First-principles data

formula  case  functional  remark  quadrupole coupling constant e²qQ/h of ⁷⁵As [MHz]  integrated spin magnetization in the atom's Voronoi volume [electrons]
zinc-blende GaAs  As vacancy, charge +2, spin 1/2, about C3v symmetry, nucleus: As with 4 Ga at 2.41 to 2.48 Å, 2.41 Å from the atom with the most spin, mean of 3 alike  DD-PBE0 on HSE06 geometries  this charge is never the stable one  36.9  0.017